crystal	space group	system	theory	remark	result
otherwise uncovered (110) surface of InAs	-	reaction CH3* → CH2* + H* (decomposition of an adsorbed fragment; the group's H moves to a surface As atom that is bonded to its site, and its C atom bonds to a surface In atom that is two bonds from its site) at two bonded surface atoms (In-CH3 and As-H), 1.57 nm² surface cell	transition-state theory on rev-vdW-DF2//r2SCAN+rVV10	r2SCAN+rVV10 missed its lab check on barriers	decadic logarithm of the kinetic constant for passing over the barrier, k in s⁻¹, at 400 °C -9.4; decadic logarithm of the kinetic constant for passing over the barrier, k in s⁻¹, at 550 °C -5.3; decadic logarithm of the kinetic constant for passing over the barrier, k in s⁻¹, at 700 °C -2.5
a-In-Zn-O (cation ratio In:Zn = 5:1)	-	In atom (bonded to 4 O; to 5 O without the defect; 2.70 Å from the defect) at interstitial H (charge -1; as a hydroxyl; nearest metals In at 2.7 Å, In at 2.7 Å, In at 2.9 Å, In at 3.3 Å and In at 3.3 Å)	DFT (r2SCAN)	such values missed their lab check, which had only other elements; a learned potential made the glass; metals trap two of the electrons, and in HSE06 such forms are almost never as stable as charge +1; includes a lasting rearrangement of the glass	¹¹⁵In NQCC (C_Q) 226 MHz; asymmetry parameter of the nuclear quadrupole interaction 0.52
NH2/NH-terminated β-Si3N4(0001) (6.0 and 6.0 nm⁻², respectively)	-	reaction N-SiBr3* + NH3 → N-SiBr2(NH2)* + HBr (co-reactant's ligand exchange; following N-H* + SiBr4 → N-SiBr3* + HBr; the grafted Si is bonded to one NH of the surface), 1.50 nm² supercell	r2SCAN+rVV10	-	Δμ_⊥ per cell after the step vs. the surface before it (positive outward, any gas product removed) 0.03 e Å
Ir	Fm-3m	cleavage through a sheet of Sn on Ir sites in the (111) plane, 3.91 Sn per nm² or 1 per 4 primitive cells of the plane, neutral cell, cut between atomic planes 2.22 Å apart	PBEsol on rescaled r2SCAN geometries	not checked against measurements	W_sep(with Sn) − W_sep(pure) per Sn atom for rigid cleavage -1.27 eV; ideal cleavage strength (rigid separation, estimated at the opening where the r2SCAN stress peaks) 37.5 GPa; relative shift of the maximum traction from the pure-crystal value, estimated at the opening of maximum traction in r2SCAN -16.3 %
cubic copper (Cu)	Fm-3m	Br atom adsorption on the (100) surface, stepped (9 -1 1) surface without reconstruction, 11.4 Å terraces, step edges parallel to [011], one Br for every 7.6 Å of step, at the terrace center and 4-fold coordinated by terrace Cu	DFT (PBEsol)	converged only to about 0.04 eV	work-function shift Δφ with respect to the clean surface -0.02 eV
loss of H⁺ and H2O from [Ce(NO3)(H2O)8]³⁺ in aqueous solution, giving [Ce(NO3)(OH)(H2O)6]²⁺	-	ligand, in any protonation state: nitrate	PBE0-D3(BJ)/SMD//B3LYP-D4 with no outer waters and a literature proton hydration energy	the same calculation in ωB97M-V/SMD missed its lab check; the method's mean absolute error on like measurements is 4.1 log units	pKa value at 25 °C -11.5
Ni(CH2CHCH2)2(ad) → Ni(CH2CHCH2)(CH2CHCH)(ad) + H(ad) on Al/Ni-terminated NiAl(110) precovered with 12.8 × 10¹⁴ Al atoms/cm²	-	surface cell area 0.94 nm²	harmonic transition-state theory on RPBE//rev-vdW-DF2	the surface itself rearranges; may be too fast, as any rise to the separated fragments isn't counted	log10(k_f/s⁻¹) at 200 °C 4.3; log10(k_f/s⁻¹) at 300 °C 5.8; log10(k_f/s⁻¹) at 400 °C 6.8; common logarithm of the reaction probability per molecule striking the surface from the gas at 300 °C -5.0
orthorhombic palladium monosilicide (PdSi)	Pnma	isolated 0.86 nm thick (010) slab, 5-layer slab	PBEsol + non-self-consistent spin-orbit coupling on rescaled r2SCAN geometries	-	density of states at the Fermi level 0.432 states/(eV atom)
the gas-phase silylation Co(CH2CHCH2)(CO)3 + Si2Cl6 → Co(SiCl3)(CO)3 + SiCl3CH2CHCH2	-	-	r2SCAN-D4//ωB97X-D3(BJ)	not checked against measurements; part of the path wasn't followed, so the barrier may be higher	singlet TS enthalpy relative to isolated reactants (T = 298 K) 202.6 kJ/mol
the reaction CHNH2* → NH2* + CH* on Sc/Si-terminated ScSi(010) (axes c < a < b)	-	-	r2SCAN+rVV10//rev-vdW-DF2	not checked against measurements	reaction energy with each species adsorbed separately -1.61 eV
monoclinic HfO2	P21/c	N on O's site next to N on O's site, on the O site with 3 Hf neighbours at a mean 2.08 Å and the O site with 3 Hf neighbours at a mean 2.08 Å, net spin 1 μB at charge +3 and 2 μB at charge +2, in a metastable form at charge +3	HISS	it has rearranged away from the named sites; the spin is unsure; the host also self-traps holes; such values missed their lab check	vertical emission energy for radiative hole capture at charge state +2 0.90 eV; optical ionization energy (vertical) for hole detrapping from charge +3 3.88 eV
dimerized Ge(100) slab (2×1 reconstruction, one terminal H per dimer atom)	-	those unreacted Ge-H bonds that were held in place (6 per cell) around the step Ge-H* + HfCl4 → Ge-HfCl3* + HCl, cell area 1.3 nm²	finite-field PBEsol	not checked against measurements; each bond is taken as a local mode	total IR intensity of their stretching modes before the reaction step (electric field normal to the surface) 151 km/mol
tetragonal dititanium nitride (Ti2N)	P42/mnm	anti-rutile-type structure, in shear on (010) along [001], other stresses relaxed	DFT (r2SCAN)	-	shear stress based on instantaneous area at a shear strain γ of 18.4% 21.9 GPa; shear stress based on instantaneous area at a shear strain γ of 19.2% 20.6 GPa; shear stress based on instantaneous area at a shear strain γ of 21% 19.6 GPa
metathesis reaction InF3 + BCl3 → InClF2 + BCl2F in the gas phase	-	-	ωB97M-V//ωB97X-D3(BJ)	not checked against measurements	enthalpy of reaction at 298 K -122.3 kJ/mol; Gibbs free energy of reaction at 100 °C and 1 bar -128.2 kJ/mol; Gibbs free energy of reaction at 200 °C and 1 bar -129.7 kJ/mol; Gibbs free energy of reaction at 300 °C and 1 bar -131.1 kJ/mol; Gibbs free energy of reaction at 400 °C and 1 bar -132.4 kJ/mol
clean amorphous InGaZnO4 surface	-	C atom (bonded to H and 2 C, and to Zn of the surface; one of 2 alike) of adsorbed InCp (with a ligand detached from its metal), surface concentration Γ = 0.86 nm⁻²	PBEsol ΔSCF on r2SCAN+rVV10 geometries	not checked against measurements; one small patch, and a learned potential made the glass; partly dissociated, with a bond stretched by over 18%	core-level C 1s binding-energy shift (relative to C bonded to H, 2 C and In in gaseous InCp) 0.01 eV
fluorinated Y2O3(111) surface of the bixbyite phase at a F coverage of 3.1 nm⁻²	-	top Y atom (originally bonded to 3 O and 3 F) carrying 1 NMe2 (the surface has 1 F fewer), 1.94 nm² surface cell	r2SCAN+rVV10	-	atomic charge of Y from Bader analysis 2.22 e; sum of the Bader charges of the ligands -0.76 e; Y atom outward displacement 0.03 Å; shortest surface bond of the Y atom 2.18 Å; remaining surface coordination of the Y atom, ligands excluded 5
tetragonal niobium trialuminide (NbAl3)	I4/mmm	Ni diffusion via vacancies, on the Al sublattice, in a pair with one Al vacancy	PBEsol on r2SCAN geometries	not checked against measurements; activation energies built on it missed their lab check	activation energy for migration within the (001) plane 1.81 eV; E_m (3D), upper bound 1.82 eV; highest saddle-point energy for solute jumps, relative to the most stable solute–vacancy pair 1.81 eV
α-alumina	R-3c	Cr-for-Al substitution, q = -1, S = 4/2, without phonon–carrier scattering, n_def = 1×10²⁰ cm⁻³	r2SCAN + T-matrix and Boltzmann transport	this method missed its lab check on dopants that give free carriers; the defect's scattering is probably a little low; leaves out scattering by the defect's spin or reorientation	phonon thermal conductivity normal to the c-axis at 300 K 28.5 W/m·K; lattice thermal conductivity along the c axis at 300 K 29.5 W/m·K
amorphous form of In2O3	-	O atom (neighbours In at 2.12 Å (which has 6 O), In at 2.13 Å (5 O), In at 2.17 Å (6 O), In at 2.17 Å (6 O)), sample 6, generated by quenching, no defect introduced	HSE06 ΔSCF on r2SCAN geometries	not checked against measurements; a learned potential made the glass	O 1s core-level shift (CLS) from the mean O binding energy in the pristine film 0.02 eV
H3O⁺-assisted cleavage of the Ge–N bond in GeF3-NHGe(OH)3 (a model cluster for the oxidized germanium nitride surface) by HF in water	-	reactants plus 3 explicit H2O, preformed etchant complex conc. 1 M, associative mechanism	LC-ωPBE-D3(BJ)/SMD//B3LYP-D4	this method missed its lab check; rough, as its top isn't a saddle	Gibbs free energy barrier at 25 °C (largest rise from the reactants or any preceding minimum) 48.1 kJ/mol; log10 of the Eyring rate constant per bond (s⁻¹) at 25 °C and 1 M preassociated etchant 4.4
amorphous InGaZnO_x (In/Ga/Zn molar ratio 1/3/2)	-	O atom (neighbours Ga at 1.83 Å (which has 4 O), Zn at 1.97 Å (4 O), In at 2.08 Å (4 O)), pristine, quenched model 7, 1 eV broadening, energies calibrated against the measured ZnO peak	r2SCAN with a full core hole	not checked against measurements; a learned potential made the glass	O K-edge σ_abs at peak 1 of 3 0.84 Mb; O K-edge XANES peak height (absolute cross section, 2nd of 3 peaks) 1.21 Mb; O K-edge XAS peak height (absolute cross section, 3rd of 3 peaks) 0.39 Mb
cubic rhodium (Rh)	Fm-3m	Cu_Rh-C_i pair, periodic simulation cell of 108 sites	DFT (r2SCAN)	not checked against measurements	binding energy of the lowest-energy configuration found (positive = attractive) 0.150 eV
a regular Si-O bond near the interface of HfO2/SiO2 on Si0.75Ge0.25(001) strained to Si	-	1.7 Å into the amorphous SiO2 from interface 1, the upper (001) face of Si0.75Ge0.25 against SiO2, total charge 0, reaction: among the atoms of Si-O + H2, a step that breaks Hf-H and H-H and forms O-H and Si-H	DFT (r2SCAN)	one path at one site in one model; not checked against measurements	E_IS − E(site⁰) − E(H2, gas) -0.26 eV; ΔE_FS vs. neutral site + H2(g) 1.77 eV
amorphous InGaZnO_x (In/Ga/Zn molar ratio 10/1/1)	-	O atom (bonded to 4 In; 3.78 Å from the defect) at interstitial H (charge -1; as a hydroxyl; nearest metals In at 2.6 Å, In at 2.6 Å, In at 2.8 Å, In at 2.9 Å and Zn at 2.9 Å)	DFT (r2SCAN)	such values missed their lab check; a learned potential made the glass; metals trap two of the electrons, and in HSE06 such forms are almost never as stable as charge +1; includes a lasting rearrangement of the glass	nuclear quadrupole coupling constant C_Q of ¹⁷O -2.01 MHz; asymmetry parameter of the nuclear quadrupole interaction 0.85
rutile (titanium dioxide)	-	Au-for-Ti substitution, spin state with total moment 0 μB for defect charge +1 and 1 μB for defect charge 0	DD-r2SCAN	one charge is never the lowest (negative U); depends on the cell's size; the host also self-traps holes; a lower state was found; such barriers missed their lab check, and real ones can be far lower	classical activation energy for hole capture at charge 0, from the CC diagram 0.16 eV; Marcus activation energy for hole capture by the defect in charge state 0 0.13 eV
H2SO4-promoted Si–N hydrolysis of the silicon nitride model cluster Si(NHSiH3)2F-NHSiH3 in water	-	reactants plus 3 explicit H2O, preformed etchant complex conc. 1 M, associative mechanism	r2SCAN-D4/SMD//B3LYP-D4	this method missed its lab check; no saddle was found, so a constrained structure stands in for it	activation free energy from the separated reactants to the first transition state (Si–O bond formation) at 25 °C 28.9 kJ/mol
a-In-Ga-O (cation ratio In:Ga = 3:1)	-	O atom (bonded to 3 In and 1 Ga at 1.98 to 2.48 Å), sample 7, generated by quenching, no defect introduced	HSE06 on r2SCAN geometries	such values missed their lab check; a learned potential made the glass	nuclear quadrupole coupling constant C_Q of ¹⁷O -4.41 MHz
the gas-phase protolysis SiH2Cl2 + HBr → SiH2BrCl + HCl	-	-	ωB97M-V//ωB97X-D3(BJ)	-	Eckart transmission coefficient for the highest-energy transition state at 100 °C 1; Eckart transmission coefficient for the highest-energy transition state at 200 °C 1; Eckart transmission coefficient for the highest-energy transition state at 300 °C 1; Eckart transmission coefficient for the highest-energy transition state at 400 °C 1
otherwise adsorbate-free Si(001)-(2×1) capped by one monolayer of Ge	-	reaction SiHCl* → SiCl* + H* (decomposition of an adsorbed fragment; the group's H moves to a surface Ge atom that is bonded to its site) bridging neighbouring atoms of two dimers in one row (Ge and Ge), 2.36 nm² surface cell	transition-state theory on r2SCAN+rVV10	this method missed its lab check on barriers; the reference surface relaxed to a lower form	decadic logarithm of the kinetic constant for passing over the barrier, k in s⁻¹, at 400 °C 6.3; decadic logarithm of the kinetic constant for passing over the barrier, k in s⁻¹, at 600 °C 8.0; decadic logarithm of the kinetic constant for passing over the barrier, k in s⁻¹, at 800 °C 9.0; decadic logarithm of the kinetic constant for passing over the barrier, k in s⁻¹, at 1000 °C 9.7
a free-standing (110) film of 10 cation layers cut from rock salt (Fm-3m) GaN	-	2×2 cell, with 3 H2O taken up on each face per 50 Å² cell	r2SCAN+rVV10	not checked against measurements; the film's outer layers changed phase; the bare film is only metastable; sensitive to the arrangement of H	shift in bulk-based ionization potential from the bare-slab value (averaged over both surfaces) -1.46 eV
diamond cubic silicon	-	substitutional In complexed with substitutional C, charge 0, spin 1/2, about Cs symmetry, nucleus: C with 3 Si at 1.94 to 1.95 Å and 1 In at 2.31 Å, part of the defect, 4.17 Å from the atom with the most spin	hybrid DFT (HSE06)	the cell is far too small for this state	smallest-magnitude principal value of the ¹³C hyperfine tensor 1.70 MHz; principal ¹³C hyperfine coupling constant of intermediate magnitude -1.84 MHz; largest-magnitude principal value of the ¹³C hyperfine tensor -2.35 MHz; core-polarization contribution to the ¹³C isotropic hyperfine coupling constant -1.02 MHz
amorphous InGaZnO_x (In/Ga/Zn molar ratio 3/1/1)	-	In atom (bonded to 6 O; 3.60 Å from the defect) at interstitial H (charge -1; as H on metal; nearest metals Zn at 1.6 Å, In at 2.0 Å, In at 2.7 Å, Ga at 3.1 Å and In at 3.4 Å)	HSE06 on r2SCAN geometries	such values missed their lab check, which had only other elements; a learned potential made the glass; usually not the lowest form at this charge	¹¹⁵In NQCC (C_Q) 133 MHz